Ti2HgI2Br2 in C2/m; r2SCAN+rVV10 (remark: doubtful: it includes the strain energy of another functional's geometry); formation energy from the elements -1.1 eV per atom
Cs2SrSn2Se2S2 in C2/m, monoclinic; PBEsol (remark: doubtful); average high-frequency dielectric constant 6.914; direction-averaged n(0) 2.629
intermetallic CuAl7 in P4/mmm, tetragonal; EAM (force field); average volume per atom 16 Å³ per atom
gallium antimonide (GaSb); PBEsol; formation energy from the elements -0.1 eV per atom [experimental value: formation enthalpy = -41.8 kJ/mol (298 K)]
beryllium cadmium selenide (BeCdSe2) in Pmn21, orthorhombic; TASK; CBM effective mass 0.23 m0
Sc2Te2S in C2/c, monoclinic; r²SCAN; average volume per atom 27 Å³ per atom
Ga2AlB2Sb5 in R3m; SCAN+rVV10; average volume per atom 24 Å³ per atom
In2Al4P3Sb3 in P3m1, trigonal; BEEF-vdW; formation energy from the elements -0.2 eV per atom
Ca3SbCl3 in Pm-3m, cubic; r²SCAN; direction-averaged hole mass mh (harmonic mean) 0.403 m0; highest Gamma-point phonon wavenumber of the calculated cell 259.9 cm^-1
intermetallic YTi2 in R-3m, rhombohedral; PBEsol+DMFT; calculated energy band gap 0.0 eV
La4AsPBr4 in C2/m, monoclinic; rVV10; average DOS within approximately ±0.4 eV of the Fermi level 0.365 states/eV per atom; VRH shear modulus G 15.06 GPa; isotropic Young's modulus in the Voigt–Reuss–Hill (VRH) scheme 38.83 GPa; highest Gamma-point phonon wavenumber of the calculated cell 256.3 cm^-1; energy of mixing ΔE_mix (reference states: La2PBr2 and La2AsBr2, both in space group P-3m1) 1.157 meV atom⁻¹; isotropic Poisson ratio (VRH) 0.289
hexagonal LiO in P63/mmc, hexagonal, [0001]–[11-20] shear strain: +3%; SevenNet-l3i5 (machine-learned potential); ΔE vs. the undeformed cell 0.727 meV atom⁻¹; τ_shear 0.929 GPa